First-principles data

With r2SCAN+rVV10 shifted to the HSE06 gap, we obtain for C12H19N3O3 in P21 a refractive index at long wavelengths of 1.65, an electronic permittivity of 2.71, a refractive index at 589 nm of 1.67, a birefringence at long wavelengths of 0.127, a birefringence at 589 nm of 0.138 and a Abbe number of 36.
Calculations on MnS3O9 in Cc with r2SCAN+U shifted to the HSE06 gap yield a refractive index at long wavelengths of 1.63, an electronic permittivity of 2.65, a refractive index at 589 nm of 1.65, a birefringence at long wavelengths of 0.108, a birefringence at 589 nm of 0.123 and a Abbe number of 33.
Calculations on Er3O2F5 in Pnma with r2SCAN shifted to the HSE06 gap yield a refractive index at long wavelengths of 1.68, an electronic permittivity of 2.83, a refractive index at 589 nm of 1.70, a birefringence at long wavelengths of 0.027, a birefringence at 589 nm of 0.029 and a Abbe number of 75.
Calculations on Mn5Nb(PO4)6 in P1 with r2SCAN+U shifted to the HSE06 gap yield a refractive index at long wavelengths of 1.80, an electronic permittivity of 3.23, a refractive index at 589 nm of 1.85, a birefringence at long wavelengths of 0.087, a birefringence at 589 nm of 0.102 and a Abbe number of 14.
With r2SCAN+rVV10 shifted to the HSE06 gap, we obtain for C28H28CuN14 in P-1 a refractive index at long wavelengths of 1.74, an electronic permittivity of 3.01, a refractive index at 589 nm of 1.76, a birefringence at long wavelengths of 0.134, a birefringence at 589 nm of 0.145 and a Abbe number of 36.
Calculations on Ba4AsCl5 in Immm with r2SCAN+rVV10 shifted to the HSE06 gap yield a refractive index at long wavelengths of 1.95, an electronic permittivity of 3.82, a refractive index at 589 nm of 2.13, a birefringence at long wavelengths of 0.049, a birefringence at 589 nm of 0.197 and an onset of direct absorption at 1 per μm of 2.25 eV.
Calculations on Ca3Th2PuN6 in C2/m with r2SCAN shifted to the HSE06 gap yield a refractive index at long wavelengths of 2.62, an electronic permittivity of 6.85, a refractive index at 589 nm of 3.08, a birefringence at long wavelengths of 0.275, a birefringence at 589 nm of 0.666 and an onset of direct absorption at 1 per μm of 1.97 eV.
Calculations on BaSnSi2O6 in Cmcm with r2SCAN shifted to the HSE06 gap yield a refractive index at long wavelengths of 1.81, an electronic permittivity of 3.26, a refractive index at 589 nm of 1.84, a birefringence at long wavelengths of 0.036, a birefringence at 589 nm of 0.041 and a Abbe number of 30.
Calculations on MnP4O12 in P21 with r2SCAN+U shifted to the HSE06 gap yield a refractive index at long wavelengths of 1.71, an electronic permittivity of 2.94, a refractive index at 589 nm of 1.77, a birefringence at long wavelengths of 0.107, a birefringence at 589 nm of 0.154 and an onset of direct absorption at 1 per μm of 3.13 eV.
Calculations on Li2AgNp3S8 in R3m with r2SCAN shifted to the HSE06 gap yield a refractive index at long wavelengths of 2.75, an electronic permittivity of 7.57, a refractive index at 589 nm of 2.76, a birefringence at long wavelengths of 0.390, a birefringence at 589 nm of 0.447 and an onset of direct absorption at 1 per μm of 1.23 eV.
With r2SCAN shifted to the HSE06 gap, we obtain for CuAuS4 in P2/c a refractive index at long wavelengths of 3.92, an electronic permittivity of 15.4, a refractive index at 589 nm of 3.08, a birefringence at long wavelengths of 1.052, a birefringence at 589 nm of 0.935 and an onset of direct absorption at 1 per μm of 1.12 eV.
Calculations on KSnO(PO4) in Pna21 with r2SCAN shifted to the HSE06 gap yield a refractive index at long wavelengths of 1.63, an electronic permittivity of 2.65, a refractive index at 589 nm of 1.64, a birefringence at long wavelengths of 0.006, a birefringence at 589 nm of 0.007 and a Abbe number of 60.
Calculations on MgBeSn2As4 in I-4 with r2SCAN+rVV10 shifted to the HSE06 gap yield a refractive index at long wavelengths of 3.25, an electronic permittivity of 10.6, a refractive index at 589 nm of 3.91, a birefringence at long wavelengths of 0.051, a birefringence at 589 nm of 0.093 and an onset of direct absorption at 1 per μm of 1.35 eV.
With r2SCAN shifted to the HSE06 gap, we obtain for K2MgPt2O6 in C2/m a refractive index at long wavelengths of 2.08, an electronic permittivity of 4.34, a refractive index at 589 nm of 2.15, a birefringence at long wavelengths of 0.248, a birefringence at 589 nm of 0.287 and a Abbe number of 21.
Calculations on RaCoF6 in P-1 with r2SCAN+U shifted to the HSE06 gap yield a refractive index at long wavelengths of 1.71, an electronic permittivity of 2.93, a refractive index at 589 nm of 1.75, a birefringence at long wavelengths of 0.025, a birefringence at 589 nm of 0.027 and a Abbe number of 25.
Calculations on SnF4 in I41/a with r2SCAN shifted to the HSE06 gap yield a refractive index at long wavelengths of 1.56, an electronic permittivity of 2.42, a refractive index at 589 nm of 1.57, a birefringence at long wavelengths of 0.017, a birefringence at 589 nm of 0.018 and a Abbe number of 64.
Calculations on Mg2RuO4 in P4122 with r2SCAN shifted to the HSE06 gap yield a refractive index at long wavelengths of 2.76, an electronic permittivity of 7.61, a refractive index at 589 nm of 1.60, a birefringence at long wavelengths of 0.354, a birefringence at 589 nm of 0.658 and an onset of direct absorption at 1 per μm of 1.14 eV.
Calculations on MgTaMoO6 in P42nm with r2SCAN+U shifted to the HSE06 gap yield a refractive index at long wavelengths of 2.36, an electronic permittivity of 5.58, a refractive index at 589 nm of 2.58, a birefringence at long wavelengths of 0.020, a birefringence at 589 nm of 0.024 and an onset of direct absorption at 1 per μm of 2.03 eV.
With r2SCAN+rVV10 shifted to the HSE06 gap, we obtain for InBrCl4 in C2/c a refractive index at long wavelengths of 1.84, an electronic permittivity of 3.37, a refractive index at 589 nm of 1.90, a birefringence at long wavelengths of 0.495, a birefringence at 589 nm of 0.579 and a Abbe number of 19.
With r2SCAN+rVV10 shifted to the HSE06 gap, we obtain for Rb4Ag2SbP in Amm2 a refractive index at long wavelengths of 2.52, an electronic permittivity of 6.34, a refractive index at 589 nm of 3.06, a birefringence at long wavelengths of 0.358, a birefringence at 589 nm of 0.617 and an onset of direct absorption at 1 per μm of 2.33 eV.
Calculations on HfCl2 in P21/m with r2SCAN+rVV10 shifted to the HSE06 gap yield a refractive index at long wavelengths of 2.94, an electronic permittivity of 8.67, a birefringence at long wavelengths of 1.642, a birefringence at 589 nm of 0.710, an onset of direct absorption at 1 per μm of 1.48 eV and a calculated onset above band gap of 0.16 eV.
Calculations on Lu3TaO7 in Cmcm with r2SCAN shifted to the HSE06 gap yield a refractive index at long wavelengths of 2.05, an electronic permittivity of 4.19, a refractive index at 589 nm of 2.08, a birefringence at long wavelengths of 0.034, a birefringence at 589 nm of 0.039 and a Abbe number of 40.
Calculations on C13H10N2O in P21 with r2SCAN+rVV10 shifted to the HSE06 gap yield a refractive index at long wavelengths of 1.94, an electronic permittivity of 3.78, a refractive index at 589 nm of 2.05, a birefringence at long wavelengths of 0.647, a birefringence at 589 nm of 0.790 and a Abbe number of 11.
Calculations on RbMgInAs2 in C2/m with r2SCAN+rVV10 shifted to the HSE06 gap yield a refractive index at long wavelengths of 2.76, an electronic permittivity of 7.64, a refractive index at 589 nm of 3.11, a birefringence at long wavelengths of 0.273, a birefringence at 589 nm of 0.361 and an onset of direct absorption at 1 per μm of 1.36 eV.